Within r²SCAN, CsMo14Bi4 [P4/mmm] is found to have a net magnetic moment μ of 0.00 Bohr magnetons per atom.